Simulation summary

crystal, symmetry, case, functional, result
trigonal Hf1 S2 Se2 Zr1, P3m1, "bromine on the sulfur site (site 3 of 4), 1-in-12 replacement", PBEsol0, calculated highest occupied to lowest unoccupied eigenvalue gap 0.000 eV
LaCu4In, F-43m, -, PBEsol, Poisson's ratio from the Hill-averaged bulk and shear moduli 0.324
trigonal Pt3 Si3 Ti2 Zr1, P3m1, "gallium on the silicon site (site 1 of 3), 1-in-12 replacement", r²SCAN, substitution energy E_sub 0.81 eV
tetragonal Ag1 Al1 La1 Y1, P4mm, "(110) face, 10.1 Å thick", HSE06, calculated energy band gap 0.00 eV